First-principles data

HfPdGa2 (space group P4/mmm, no. 123) was studied in PBEsol, where its density of states within about 0.2 eV of the Fermi level equals 0.420 states/eV per atom, its mean Fermi velocity equals 6.640 10⁵ m/s, its shear modulus (Hill average) equals 58.11 GPa, its Young's modulus (Hill average) equals 153.2 GPa, its elastic constant C11 equals 199.3 GPa and its elastic constant C12 equals 123.5 GPa.
HgSnSe (space group Cmme, no. 67) (biaxial ε∥ = -1%, (001) plane) was studied in r²SCAN+rVV10, where its density of states within about 0.2 eV of the Fermi level equals 0.129 states/eV per atom, its energy relative to the unstrained cell equals 2.111 meV/atom and its mean in-plane stress, positive in tension equals -1.303 GPa.
Within optB88-vdW, Ca2Rh3As (space group R-3m, no. 166) is found to have a density of states within about 0.2 eV of the Fermi level of 0.526 states/eV per atom.
Within r2SCAN, BaAu3Si (space group R3m, no. 160) is found to have a density of states within about 0.2 eV of the Fermi level of 0.296 states/eV per atom, a Drude plasma energy (mean over directions) of 4.769 eV, a Drude plasma energy (in the basal plane) of 4.692 eV, a Drude plasma energy (along c) of 4.920 eV, a resistivity times mean free path, ρλ (mean over directions) of 18.88 10⁻¹⁶ Ω m² and a resistivity times mean free path, ρλ (in the basal plane) of 19.45 10⁻¹⁶ Ω m².
Hf2W (space group I4/mmm) was studied in PBEsol, where its density of states within about 0.2 eV of the Fermi level equals 1.423 states/eV per atom and its mean Fermi velocity equals 3.414 10⁵ m/s.
CuIn2 (space group P4/nmm, no. 129) (lattice fixed to that of AuIn2) was studied in HSE06, where its density of states within about 0.2 eV of the Fermi level equals 0.303 states/eV per atom.
In2AlP3 (space group P-3m1) (-3% biaxial strain in the (0001) plane, other dimensions held) was studied in r²SCAN+rVV10, where its density of states within about 0.2 eV of the Fermi level equals 0.407 states/eV per atom, its energy relative to the unstrained cell equals 25.00 meV/atom and its mean in-plane stress, positive in tension equals -7.521 GPa.
CoBiSe (space group Pmn2_1, no. 31) (lattice fixed to that of CoBiTe) was studied in HSEsol, where its density of states within about 0.2 eV of the Fermi level equals 0.121 states/eV per atom.
TiNbCuAl5 (space group P4/mmm, no. 123) was studied in vdW-DF-C09, where its density of states within about 0.2 eV of the Fermi level equals 0.731 states/eV per atom.
Ba2SnGe (space group Amm2, no. 38) (+2.25% (001) biaxial strain, out-of-plane dimension fixed) was studied in r²SCAN+SOC, where its density of states within about 0.2 eV of the Fermi level equals 0.287 states/eV per atom and its mean Fermi velocity equals 3.349 10⁵ m/s.
Mo3N (space group P6_322, no. 182) (lattice fixed to that of Ti3N) was studied in TM, where its density of states within about 0.2 eV of the Fermi level equals 0.711 states/eV per atom.
Ti2NiAu (space group P4mm, no. 99) was studied in r2SCAN, where its density of states within about 0.2 eV of the Fermi level equals 0.699 states/eV per atom and its mean Fermi velocity equals 3.057 10⁵ m/s.
TiPt5 (space group Cmmm) was studied in BEEF-vdW, where its density of states within about 0.2 eV of the Fermi level equals 0.856 states/eV per atom.
Co4PtAl5 (space group P4/mmm, no. 123) (strained +3.38% in shear between [110] and [001]) was studied in WC, where its density of states within about 0.2 eV of the Fermi level equals 0.345 states/eV per atom.
LaMgAg2In2 (space group P-3m1) (on the lattice of SrMgAg2In2) was studied in PBEsol, where its density of states within about 0.2 eV of the Fermi level equals 0.619 states/eV per atom, its Drude plasma energy (mean over directions) equals 4.534 eV, its Drude plasma energy (in the basal plane) equals 4.746 eV, its Drude plasma energy (along c) equals 4.076 eV, its resistivity times mean free path, ρλ (mean over directions) equals 13.94 10⁻¹⁶ Ω m² and its resistivity times mean free path, ρλ (in the basal plane) equals 13.00 10⁻¹⁶ Ω m².
Ir3Pd3Ge2Si (space group Amm2) was studied in OFR2, where its density of states within about 0.2 eV of the Fermi level equals 0.457 states/eV per atom.
Within optB88-vdW, In2PtAg (space group P4/mmm) is found to have a density of states within about 0.2 eV of the Fermi level of 0.321 states/eV per atom.
Within PBEsol, Pd3Cd2 (space group I4/mmm, no. 139) is found to have a density of states within about 0.2 eV of the Fermi level of 0.304 states/eV per atom.
Within SOGGA11, Rh2AgIn3 (space group P4/mmm) is found to have a density of states within about 0.2 eV of the Fermi level of 0.448 states/eV per atom.
Within MS2, TiCu2Ir (space group P4mm) (on the lattice of TiCu2Al) is found to have a density of states within about 0.2 eV of the Fermi level of 0.727 states/eV per atom and a mean Fermi velocity of 3.120 10⁵ m/s.
TiCu2Al (space group Fm-3m) (-1.5% uniaxial strain along [110]) was studied in HISS, where its density of states within about 0.2 eV of the Fermi level equals 0.315 states/eV per atom, its mean Fermi velocity equals 6.818 10⁵ m/s, its energy relative to the unstrained cell equals 1.706 meV/atom and its uniaxial stress, positive in tension equals -2.529 GPa.
Within r²SCAN+SOC, Nb3B4 (space group Immm, no. 71) (strained +4.5% in shear between [010] and [001]) is found to have a density of states within about 0.2 eV of the Fermi level of 0.287 states/eV per atom, an energy relative to the unstrained cell of 15.85 meV/atom and a shear stress of 10.77 GPa.
MoCu (space group P2_1/m, no. 11) was studied in LDA, where its density of states within about 0.2 eV of the Fermi level equals 0.536 states/eV per atom and its mean Fermi velocity equals 4.594 10⁵ m/s.
Within r2SCAN, TaWN (space group P31m) is found to have a density of states within about 0.2 eV of the Fermi level of 0.447 states/eV per atom.
Within optB86b-vdW, RhCu (space group P4/nmm, no. 129) is found to have a density of states within about 0.2 eV of the Fermi level of 1.030 states/eV per atom and a mean Fermi velocity of 2.855 10⁵ m/s.
Within HSE06, B2 MnPd (biaxial ε∥ = +2.4%, (001) plane) (remark: not the ground state) is found to have a density of states within about 0.2 eV of the Fermi level of 0.298 states/eV per atom, a spin polarisation near the Fermi level of -21.84 %, a largest spin moment on one atom of 4.480 μB and a mean in-plane stress, positive in tension of 1.200 GPa. In experiments on unstrained MnPd (CuAuI type, P4/mmm), the ordered moment is 4.4 μB (for Mn, 298 K, neutron diffraction).
BaAuZn2Sn (space group I4mm, no. 107) was studied in vdW-DF-C09, where its density of states within about 0.2 eV of the Fermi level equals 0.376 states/eV per atom.
Within rSCAN, ZrAuCuIn (space group F-43m, no. 216) is found to have a density of states within about 0.2 eV of the Fermi level of 0.347 states/eV per atom and a mean Fermi velocity of 6.731 10⁵ m/s.
Mg2YAs2 (space group P-3m1, no. 164) was studied in WC, where its density of states within about 0.2 eV of the Fermi level equals 0.337 states/eV per atom.
Within LDA+SOC, Pt8NiPd (space group P4/m, no. 83) is found to have a density of states within about 0.2 eV of the Fermi level of 1.690 states/eV per atom, a largest spin moment on one atom of 0.411 μB and a largest orbital moment on one atom, in size of 0.031 μB.
Within OFR2, Ni2P (space group Fm-3m, no. 225) is found to have a density of states within about 0.2 eV of the Fermi level of 0.820 states/eV per atom and a mean Fermi velocity of 4.456 10⁵ m/s.
Within PBEsol, Cu2SiTe3 (space group Imm2, no. 44) is found to have a density of states within about 0.2 eV of the Fermi level of 0.139 states/eV per atom.